First-principles data

At the LDA + Kubo-Greenwood on PBEsol geometries level, a-Rh80C20 (melt-quench model, fixed atomic positions) (remark: the same calculation in r2SCAN missed its lab check on glasses; some light atoms bonded to each other; not fully relaxed; a learned potential made the glass) shows a residual resistivity of 84.3 μΩ·cm.
At the vdW-DF2 level, CH3 on clean RuAl(110) (molecular adsorbate, areal density 1.00 nm⁻²) (remark: the same calculation in r2SCAN+rVV10 missed its lab check) shows a binding energy to the surface (negative if bound) of -1.41 eV.
At the PBE0-D3(BJ) level, the gas-phase reaction SbCl3(OH2) → SbCl3 + H2O (remark: a ligand is only loosely held) shows an interatomic distance from antimony to the oxygen atom of the leaving ligand in the reactant of 2.757 Å, a total Wiberg-Mayer bond order to the leaving ligand of 0.10, a net Bader charge on the leaving group in the reactant of 0.02 e and an electronic bond dissociation energy without fragment relaxation of 38 kJ/mol.
At the LAK on r²SCAN geometries level, an In atom (bonded to 6 O; 3.73 Å from the defect) at interstitial H (charge +1; as a hydroxyl; nearest metals In at 2.6 Å, In at 2.6 Å, In at 2.8 Å, Ga at 3.3 Å and In at 3.3 Å) in amorphous InGaZnO4 (remark: such values missed their lab check, which had only other elements; a learned potential made the glass) shows a ¹¹⁵In nuclear quadrupole coupling constant (C_Q) of 65 MHz.
According to r²SCAN+rVV10, HF adsorbed on fluorinated monoclinic ZrO2(001), with 7.5 bridging F per nm² (coverage 0.93 per nm², reacted: split into F (on Zr) and H (on O), 1 F-H bond opened) (remark: not checked against measurements) has an adsorption energy of the reacted state relative to the gas-phase molecule (negative if exothermic) of -1.52 eV.
At the r²SCAN+rVV10 level, the ligand transfer F* + GeCl4 → Cl* + GeFCl3, which hands Cl to a top In atom (originally bonded to 6 F) on (01-12) facet of InF3 (in-plane supercell area: 1.17 nm2) shows a zero-point correction to the activation barrier from the adsorbed state of -0.02 eV, a ZPVE correction to the saddle-point energy relative to isolated reactants of 0.01 eV, a zero-point vibrational energy correction to the adsorption energy before reaction of 0.03 eV and a ΔE_ZPE for the reaction, from isolated reactants to isolated products of 0.00 eV.
According to a mean-field microkinetic model on rev-vdW-DF2 (worse than guessing on published processes), thermal ALD of Ir on Ir(111) from IrCl(CO)3, then HCOOH (doses: 10 Pa for 2 s then 100 Pa for 10 s, with 5 s purges) (remark: this model missed its lab check; the model has no sink for the precursor's carbon, so any that stays limits growth; unlimited, CVD-like growth from an endless supply of gas) has a net Ir atom uptake per ALD cycle at 300 °C of 46 atoms/nm² and a net Ir atom uptake per ALD cycle at 400 °C of 2200 atoms/nm².
According to harmonic transition-state theory on RPBE//rev-vdW-DF2, the reaction AlBrI* → AlBr* + I* on Al/Sc-terminated Al3Sc(111) has a lg(k_fwd/s⁻¹) at 200 °C of 11.9, a lg(k_fwd/s⁻¹) at 300 °C of 12.0, a lg(k_fwd/s⁻¹) at 400 °C of 12.1 and a log10 kb (s⁻¹ per site, unit coverages) at 300 °C of 9.8.